C16H28Cl2F6P2Pd (P-1, No. 2)
functional: r2SCAN+rVV10 shifted to the HSE06 gap
direct absorption onset at α = 1 μm⁻¹: 4.29 eV
calculated blueshift of the absorption onset from the bandgap: 0.30 eV
direct absorption onset at α = 10 μm⁻¹: 4.49 eV
absorption coefficient at 589 nm from direct transitions: 0.00 per μm
ideal solar cell efficiency for a 0.5 μm thick absorber with direct absorption only: 0.0 %

LaOF (F-43m, No. 216)
functional: DFT-r2SCAN
Bader partial charge averaged over La sites: 2.22 e
Bader partial charge averaged over O sites: -1.39 e
Bader partial charge averaged over F sites: -0.83 e